Simulation summary

- aluminium dichloride in Pnna, no. 52: HSE06@PBE calculated Eg^dir 4.329 eV
- 1T-manganese ditelluride in P-3m1, no. 164: PET-OMat-S (machine-learned potential) (remark: doubtful: it includes the strain energy of another functional's geometry) total-energy difference E − E_Pa-3 -84.13 meV/atom